| formula | symmetry | method | result |
|---|---|---|---|
| BaCu3O4 | Cmmm | r2SCAN+DMFT at 600 K, paramagnetic | largest DMFT instantaneous on-site magnetic moment (z component) 0.90 μ_B; largest long-time local moment (z component, paramagnetic DMFT) 0.46 μ_B |
| Re2Co3Al | No. 65 | r2SCAN meta-GGA | D_calc 12.95 g/cm^3; ΔE vs. competing phases 124 meV atom⁻¹; E_coh per atom 5.47 eV per atom; DOS at the Fermi level 0.43 per eV per atom |